compound; symmetry; system; functional; remark; result
amorphous InGaZnO4 of low density (5.53 g/cm³); -; "In atom (bonded to 6 O; 3.68 Å from the defect) at an O vacancy (charge +2; the missing O was bonded to 3 In and 1 Ga; nearest metals In at 1.7 Å, Ga at 2.5 Å, In at 2.5 Å, In at 2.6 Å and Zn at 3.0 Å)"; LAK on r²SCAN geometries; "such values missed their lab check, which had only other elements; a learned potential made the glass; includes a lasting rearrangement of the glass"; quadrupole coupling C_Q of ¹¹⁵In 271 MHz
Ir(NH2)⁺ + NH2 + 2e⁻ channel in electron ionization of gas-phase Ir(NH2)2; -; -; CCSD(T)//ωB97X-D3(BJ); not checked against measurements; thermochemical threshold energy at 0 K 11.85 eV
Cu (copper); Fm-3m, no. 225; compressive loading in the [110] direction, uniaxial stress state; r²SCAN; past the first instability in r2SCAN; "transverse strain (along [001], at 20% compressive strain) 12.6 %; transverse strain (along [001], at 22% compressive strain) 14.5 %; transverse strain (along [001], at 24% compressive strain) 14.7 %; transverse strain (along [001], at 26% compressive strain) 16.9 %; transverse strain (along [001], at 28% compressive strain) 16.8 %; transverse strain (along [001], at 30% compressive strain) 19.0 %"
hydroxylated m-HfO2(-111) with terminal and bridging OH coverages of 2.3 and 2.3 nm⁻²; -; C atom (bonded to H and 2 O) of intact adsorbed HCOOH, areal coverage of 0.76 per square nanometer; HSE06 ΔSCF on r²SCAN+rVV10 geometries; "not checked against measurements; at best metastable, as a reacted form is lower; less sure, as electrons probably drifted into a level that the hole pulls down"; core-level C 1s binding-energy shift (relative to C bonded to H and 2 O in gaseous HCOOH) -1.08 eV
gas-phase electron-impact dissociative ionization MnI(CO)5 + e⁻ → I⁺ + Mn(CO)5 + 2e⁻; -; -; r²SCAN-D4//ωB97X-D3(BJ); "not checked against measurements; includes a large, rough spin-orbit shift"; thermochemical threshold energy at 0 K 12.55 eV
surface reaction Ta(NH2)Br4(a) → Ta(NH2)Br3(a) + Br(a) on the N termination of ε-TaN(10-11); -; -; harmonic transition-state theory on optB88-vdW//rev-vdW-DF2; "the same calculation in rev-vdW-DF2 missed its lab check on barriers; no saddle, as the path falls straight to the products; a reactant or product has no intact minimum"; log10 of the backward rate constant in s⁻¹ (300 °C, per site at unit coverages) -3.5
clean anatase TiO2 (101) slab; -; etch step HF(g) → F (on 1 Ti) + H (on 1 O) (HF splitting its H-F bond, starting over Ti and O), 1.16 nm² surface cell; rev-vdW-DF2//r²SCAN+rVV10; not checked against measurements; "activation barrier (from the adsorbed state) 0.12 eV; transition-state energy (relative to the separated reactants) -0.45 eV; reverse barrier 0.59 eV"
gaseous ZnMeEt; -; name: ethyl(methyl)zinc; ωB97M-V//ωB97X-D3(BJ); -; "C 2p share of the orbital emptied by vertical ionization 81 %; H 1s share of the orbital emptied by vertical ionization 8 %; C 2s share of the orbital emptied by vertical ionization 5 %; share of the orbital emptied by vertical ionization that lies outside the free atoms' occupied shells 4 %; root-mean-square radius of the orbital emptied by vertical ionization 2.1 Å"
S substituting Co at the coincidence heterointerface of B20-structure CoSi(001) with O-terminated α-quartz SiO2(0001); -; area per solute 1.54 nm², supercell with 8:7 surface cells, rotation angle 0°, in-plane strains in SiO2 of 2.9% and 1.8%; GGA-PBEsol; "the same calculation in r2SCAN missed its lab check; an idealized interface, with no sites tried inside the SiO2; the partner has distorted; the host has moments that may be an artifact; the interface was relaxed in a higher electronic state; a lower, rearranged form isn't counted; the conductor would break within itself first; the fracture surfaces are metastable; the bare oxygen-rich face may have a lower form"; Rice-Wang change in the work of separation per solute atom (negative if embrittling) (solute on the CoSi fracture surface) -1.31 eV
reaction Al(N(CH3)2)(EtCp)* → Al(EtCp)* + N(CH3)2* on Al/Co-terminated CoAl(110); -; -; rev-vdW-DF2; this method missed its lab check; activation barrier from the adsorbed reactant 0.92 eV
GeH4 adsorbed on the chlorine-terminated Si0.5Ge0.5(100) surface with a (2×1) dimer reconstruction and a single Cl on each dimer atom; -; non-dissociative adsorption, θ = 0.82 nm⁻²; r²SCAN+rVV10; one random arrangement of the alloy; "shortest nonbonded distance from adsorbate Ge to surface Cl 3.68 Å; largest change in Ge-H bond length on adsorption 0.002 Å"
4H-silicon carbide; -; interstitial nitrogen atom neighboring an interstitial hydrogen atom (N_i–H_i), spin magnetic moments of 1 and 0 μB in charge states +1 and 0, respectively; HSE; such values missed their lab check; "relaxation energy (charge +1, from the geometry of charge 0) 0.48 eV; Huang Rhys factor (charge +1, from the geometry of charge 0) 5.6; effective phonon energy (charge +1, along the +1/0 configuration coordinate) 81 meV; relaxation energy (charge 0, from the geometry of charge +1) 0.51 eV; Huang Rhys factor (charge 0, from the geometry of charge +1) 5.6; effective phonon energy (charge 0, along the +1/0 configuration coordinate) 86 meV"
gas-phase dissociation V(OiPr)2 → V(OiPr) + OiPr; -; -; ωB97M-V//ωB97X-D3(BJ); not checked against measurements; bond dissociation energy at 0 K 4.81 eV
gas-phase reaction InHF2⁻ → InHF + F⁻; -; -; ωB97M-V//ωB97X-D3(BJ); not checked against measurements; dissociation energy at 0 K 2.94 eV
threefold-coordinated Si atom (Si_3≡Si•) near the interface of Al-doped HfO2/SiO2 on Si(001); -; 0.7 Å deep in Si, interface 1, top SiO2/Si(001) interface; HSE; "one site in one model; shallow levels aren't counted"; "stable charge with the Fermi level at the VBM of Si 1 e; stable charge with the Fermi level at the CBM of Si -1 e"
gaseous Ta(NtBu)(OH)3; -; name: (tert-butylimido)trihydroxotantalum; ωB97M-V//ωB97X-D3(BJ); "not checked against measurements; the ion is at best metastable"; "adiabatic electron affinity -0.32 eV; anion vertical detachment energy 1.06 eV"
near-interfacial V_O in an amorphous ZrO2/Al2O3 bilayer, both layers amorphous; -; site with 1 Al and 2 Zr neighbors in amorphous Al2O3, 0.1 Å away from interface 1; HSE; "one site in one model; the defect moves or rebonds away from this site"; "net spin moment (charge state +1) 1 μB; shortest distance across the vacancy, Zr-Zr (charge state +1) 3.24 Å; largest Hirshfeld spin of one atom, on Zr (charge state +1) 0.55 μB"
SiF adsorbed on Ru(0001); -; -; rev-vdW-DF2; -; "net Bader charge on the adsorbate 0.40 e; work function change on adsorption (one adsorbate per 1.02 nm²) 0.23 eV; highest harmonic wavenumber of the adsorbate 873 cm-1"
substrate-free ZrO2 film 6 cation layers thick, cut parallel to the (010) plane of the monoclinic P21/c crystal; -; both surfaces substituted, each with 1 × (3 O → 2 N) per 27 Å²; r²SCAN+rVV10; "not checked against measurements; the k-mesh can miss a band edge"; "ionisation energy (mean of both faces) 7.19 eV; electron affinity (mean of both faces) 4.25 eV; calculated band gap (counting any surface states) 3.0 eV"
first transition state in the aqueous cleavage of the B-O bond of B(OH)2-OSi(OH)3 (a cluster model of borosilicate glass) by water (helped by NH3); -; "3 further explicit waters, etchant at 1 mol/L, associative path; at this point: B-O forms and H transfer"; B3LYP-D4/C-PCM; -; "B-O distance (bond to the leaving group) 1.397 Å; magnitude of the imaginary frequency 248 cm-1; B-O distance (forming bond) 1.988 Å; angle between the forming bond and the bond to the leaving group 97 degrees"
reaction Ni(iPr-dad)* → Ni* + iPr-dad* on Si-terminated NiSi2(111); -; iPr-dad: 1,4-diisopropyl-1,4-diazabutadiene; rev-vdW-DF2; "this method missed its lab check; the saddle has no imaginary mode on a rigid slab; the barrier may be too low, as DFT didn't follow the whole path"; activation barrier from the adsorbed reactant 0.65 eV
the gas-phase abstraction SiH2(CH3)2 + OH → SiH(CH3)2 + H2O; -; -; ωB97X-D3(BJ); -; "reaction entropy at 298 K and 1 bar 15.8 J/(mol K); zero-point contribution to the reaction enthalpy 8.5 kJ/mol"
clean (0001)-oriented α-Al2O3 surface; -; O atom (bonded to C, and to Al of the surface) of intact adsorbed CF3COOH, areal coverage of 0.73 per square nanometer; r²SCAN ΔSCF on r²SCAN+rVV10 geometries; "not checked against measurements; at best metastable, as a reacted form is lower; a bond of the surface opens"; "core-level O 1s binding-energy shift (relative to O bonded to C in gaseous CF3COOH) -2.91 eV; initial-state part of the O 1s shift (relative to O bonded to C in gaseous CF3COOH) -1.59 eV; final-state (screening) part of the O 1s shift (relative to O bonded to C in gaseous CF3COOH) -1.32 eV"
amorphous Si3N4, surface groups: 4.3 NH2/nm² + 4.3 NH/nm²; -; "bis(tert-butylimido)bis(dimethylamido)molybdenum adsorbed on a full inhibitor layer of acetic acid (bound by AcOH + NH2* → C2H3O2* + NH3; 4.3 per nm²), less one molecule per cell,, 1.16 nm² supercell"; rev-vdW-DF2//r²SCAN+rVV10; "not checked against measurements; one patch of a glass that a learned potential made; the slab has a lower form"; molecular adsorption energy (negative if bound) -0.84 eV
amorphous multicomponent oxide with In, Ga and Zn cations in a mole ratio of 1:1:2; -; "In atom (bonded to 5 O; 3.08 Å from the defect) at interstitial H (charge -1; as H on metal; nearest metals Ga at 1.7 Å, In at 1.9 Å, Zn at 2.7 Å, In at 3.1 Å and Zn at 3.2 Å)"; r²SCAN; "such values missed their lab check, which had only other elements; a learned potential made the glass; usually not the lowest form at this charge"; "quadrupole coupling C_Q of ¹¹⁵In -190 MHz; field-gradient asymmetry η 0.20"
amorphous In-Ga-Zn oxide (In:Ga:Zn = 2:2:1); -; "In atom (bonded to 6 O; 2.64 Å from the defect) at interstitial H (charge +1; as a hydroxyl; nearest metals Zn at 2.3 Å, In at 2.5 Å, Zn at 2.6 Å, In at 2.6 Å and In at 2.8 Å)"; r²SCAN; "such values missed their lab check, which had only other elements; a learned potential made the glass"; "quadrupole coupling C_Q of ¹¹⁵In 148 MHz; field-gradient asymmetry η 0.30"
Ta; Im-3m; free-standing 2.98 nm thick (100) film, 18 atomic layers, 300 K, current along [011]; PBEsol + non-self-consistent spin-orbit coupling on rescaled r²SCAN geometries; not checked against measurements; "ballistic conductance per width (Fermi level shifted by -0.2 eV) 58.6 G₀/nm; ballistic conductance per width (Fermi level shifted by -0.1 eV) 54.9 G₀/nm; ballistic conductance per width (Fermi level shifted by +0.1 eV) 46.1 G₀/nm; ballistic conductance per width (Fermi level shifted by +0.2 eV) 43.6 G₀/nm"
zinc-blende indium(III) arsenide; -; carbon replacing arsenic (CAs), q = -1; PBEsol (partly with r²SCAN force constants) + T-matrix; "not checked against measurements; the defect's scattering is probably a little low; a weak resonance can come from the cell's size; the host's gap nearly or wholly closes in this functional"; resonant phonon-scattering frequency 2.4 THz
Ge + Xe system (two neutral atoms in free space); -; lowest-energy state found, classical scattering from the repulsive branch, as a function of c.m. collision energy; scalar-relativistic PBE0; not checked against measurements; "momentum-transfer cross section (at 100 eV) 5.08 Å²; momentum-transfer cross section (at 300 eV) 3.09 Å²; momentum-transfer cross section (at 1000 eV) 1.71 Å²; momentum-transfer cross section (at 3000 eV) 0.891 Å²"
Si–N bond-breaking reaction of Si(NH2)3-NHSiH3 (a cluster representing silicon nitride) with HF and HCl in water; -; with 3 extra water molecules treated explicitly, 1 mol L⁻¹ preassembled etchant, via an associative pathway; LC-ωPBE-D3(BJ)/SMD//B3LYP-D4; "this method missed its lab check; probably overstates the barrier, as another protonated group would leave first; ωB97M-V's Si-N barriers are far below those from measured etch rates"; "Gibbs energy barrier at 25 °C (largest rise from the reactants or any minimum reached first) 60.5 kJ/mol; log10 of the Eyring rate per bond in s⁻¹ (25 °C, 1 mol/L of preassociated etchant) 2.2"
2H-MoSe2 (P63/mmc) with P on 6.25% of the Se sites (2.0×10²¹ cm⁻³); -; bulk layered crystal, periodic array of neutral dopants, at the undoped r2SCAN+rVV10 lattice, no spin-orbit coupling; r²SCAN on r²SCAN+rVV10 geometries; "not checked against measurements; its carriers are neither clearly free nor bound"; "energy of the conduction valley at 0.25 of the way from K to H relative to the band edge (undoped host) 0.179 eV; change on doping in the energy of the conduction valley at 0.25 of the way from K to H relative to the band edge -0.050 eV; depth of the valence valley at K below the valence band edge (undoped host) 0.323 eV"
N dangling bond (backed by two Si) near the interface of Si3N4 on the polar faces of GaN; -; 3.3 Å into the amorphous Si3N4 from interface 1, the Ga face, (0001), of GaN against Si3N4, Fermi level at the VBM of GaN, against H2 molecules; HSE; "one site in one model; the defect moves or rebonds away from this site; not checked against measurements"; formation energy from the H-passivated site (charge -1) 3.22 eV